Calculations on B3 magnesium telluride (+2.4% uniaxial strain along [110], other dimensions held) with vdW-DF3-opt1 yield a calculated lowest direct bandgap of 2.161 eV. When unstrained MgTe (zincblende, F-43m) is measured, the band gap is 3.4 eV (direct, low temperature).

Calculations on SrCa2Te3 (P-3m1) with mBJ yield a calculated lowest direct bandgap of 3.068 eV.